The (0001) face of TlTbS2 (R-3m, No. 166) (outermost layer a half-occupied layer of Tl, subsurface S) was studied in r2SCAN+rVV10, where its outer atoms move out from slab middle (Tl) equals -0.38 Å.
The (010) surface of Ca3Au (Pnma) (ending in Ca over CaAu) was studied in DFT-r2SCAN, where its outer atoms move out from slab middle (Ca) equals -0.15 Å.
The (0001) face of ordered In0.5Ga0.5O (R-3m, No. 166) (outermost layer a half-occupied layer of In, subsurface O) was studied in DFT-r2SCAN, where its outer atoms move out from slab middle (In) equals -0.45 Å.
Within DFT-r2SCAN, the (10-11) face of NiMnSe2 (P-3m1, No. 164) (outermost layer a half-occupied layer of Ni, subsurface Se) is found to have an outer atoms move out from slab middle (Ni) of -1.90 Å.
Within DFT-r2SCAN, the (010) surface of Y2P4O13 (C2221) (ending in 2 O over P2O2) is found to have an outer atoms move out from slab middle (O) of 0.08 Å.
Within DFT-r2SCAN, the (103) face of Mg5Zn (P4/mmm, No. 123) (outermost layer Mg, subsurface Mg and MgZn) is found to have an outer atoms move out from slab middle (Mg) of 0.04 Å.
Within r2SCAN+U, the (0001) face of Ba2La2CoTe2O12 (R-3, No. 148) (outermost layer Ba, subsurface 3 O) is found to have an outer atoms move out from slab middle (Ba) of -0.21 Å.
Within DFT-r2SCAN, the (101) face of SrAu2 (Imma, No. 74) (outermost layer 2 Au, subsurface Sr) is found to have an outer atoms move out from slab middle (Au) of -0.06 Å.